crystal	symmetry	case	method	result	lab value
beta-Si$_3$N$_4$	P6$_3$/m, No. 176	substitutional C on the N site (site 2 of 2), 1 of 24 replaced	HSE06@PBE	calculated maximum gap around the Fermi energy 2.748 eV; calculated HOMO-LUMO energy gap ΔE$_{HL}$ 2.325 eV; total magnetic moment per cell 1 Bohr magnetons; maximum spin magnetic moment on a single atom 0.226 Bohr magnetons	undoped Si3N4 (amorphous): band gap 5.0 eV (stoichiometric)
MgScPtSi	P6$_3$mc, No. 186	-	PBEsol	D(E) averaged from about 0.2 eV below to about 0.2 eV above E$_F$ 0.290 states/eV per atom	-
ordered Sn$_{0.25}$Ge$_{0.75}$Te$_{0.25}$Se$_{0.75}$	Pm, No. 6	neutral Se vacancy (next to 3 Ge), 32-atom host supercell	r²SCAN	calculated maximum gap around the Fermi energy 0.560 eV; calculated HOMO-LUMO energy gap ΔE$_{HL}$ 0.560 eV	-
Ba$_2$PdO$_3$	-	(100)-oriented film, around 10 angstroms thick, outermost barium swapped out for calcium	PBE	work function 3.34 eV	-
NbV3O8	C222	-	PBE+U	net spin moment 0.33 μB per atom	-
orthorhombic CaH$_2$	-	(010) surface, slab thickness = 7.1 Å	LDA	electron affinity χ 1.83 eV	-
wurtzite GaP	P6$_3$mc, No. 186	(10$\bar{1}$0) surface, slab thickness = 13.4 Å	PBE+D3(BJ)+SOC	electron affinity χ 3.86 eV	GaP (cubic, F-43m): electron affinity 4 eV
Si$_2$CGe	R3m, No. 160	(11$\bar{2}$0) surface, slab thickness = 7.0 Å	PBEsol	D(E) averaged from about 0.2 eV below to about 0.2 eV above E$_F$ 0.230 states/eV per atom	-